Ca2CoTeO6 [P21/c], (010) surface, 8.4 Å film / DFT (PBEsol) / surface energy 0.9 J/m²
(11-20)-oriented CuPd surface [R-3m], 9.4 Å slab / r2SCAN meta-GGA (remark: doubtful) / density of states within about 0.2 eV of the Fermi level 0.406 states/eV per atom
Al3NbPt12 [P4/mmm], Vac(Pt)^0 (site 1 of 5), pure-element reservoirs, 32-atom supercell / HSE06 hybrid DFT (remark: doubtful: it includes the strain energy of another functional's geometry) / formation energy 2.1 eV
(1 1 0)-oriented Heusler Au2InY surface [Fm-3m], 7.3 Å slab / HSE06 hybrid DFT / density of states within about 0.2 eV of the Fermi level 0.407 states/eV per atom
Al4Cu2IrNi [Cmm2], Vac(Ni)^0, 32-site supercell / r2SCAN+rVV10 / density of states within about 0.4 eV of the Fermi level 0.277 states/eV per atom
BFe6Ga2 [P31m], Fe(Ga)^0, pure-element reservoirs, 27-atom supercell / DFT (PBEsol) / formation energy 1.1 eV
vanadyl dibromide [Immm], atomically thin sheet, 2-layer stack / r2SCAN+D3(BJ) / mean distance to the nearest neighbour 2.168 Å / height between the outermost atoms 9.968 Å / mean spacing of the layers 6.412 Å
CoNi2Zn [I4/mmm], Zn(Ni)^0, 32-site supercell / DFT (PBEsol) / mean outward shift of the defect site's first shell of neighbours 0.024 Å / largest shift of a host atom 0.029 Å
(1 1 0)-oriented cubic barium fluoride surface, 10.9 Å slab / DFT-LDA (remark: doubtful: it includes the strain energy of another functional's geometry) / surface energy 0.5 J/m² [experiment: BaF2 (Fm-3m): surface energy = 0.28 J/m² (experimental)]
AgNiPd6 [P4/mmm], Vac(Pd)^0 (next to 4 Ag and 8 Pd), 32-site supercell / HISS (remark: doubtful: the cells may be in different spin or electronic states, so their differences needn't come from the stated change) / density of states within about 0.4 eV of the Fermi level 0.370 states/eV per atom / spin polarisation near the Fermi level -50.11 % / net spin moment of the cell 12.64 μB / largest spin moment on one atom 1.636 μB
stannite copper cadmium germanium selenide, Cr(Cd), substitution level 1/4 / DFT (PBEsol) / net spin moment of the cell 3.902 μB / largest spin moment on one atom 3.401 μB
AuAg4 [I4/mmm], (110) surface, 8.1 Å film / r2SCAN+SOC (remark: doubtful) / density of states within about 0.2 eV of the Fermi level 0.303 states/eV per atom
(10-10)-oriented Cu4GaPd7 surface [P-3m1], 3.7 Å slab / HISS (remark: doubtful: it includes the strain energy of another functional's geometry) / surface energy 1.5 J/m²
Ba3O9Ru2Sc [P-3m1], La(Ba) (site 1 of 2), substitution level 1/6 / DFT (PBEsol) / lattice constant a 5.664 Å / lattice constant c 6.922 Å / mean distance from the doped site to its 12 nearest neighbours 2.779 Å / change in volume per atom -0.623 %
Bi2I2SSe [Pm], atomically thin sheet, 3-layer stack / rVV10 / hole mass (harmonic mean over directions) 1.798 m_e
FeCoNi6 [Cmcm] / EAM (force field) / transverse speed of sound in a polycrystal 2.931 km/s / elastic Debye temperature 438.7 K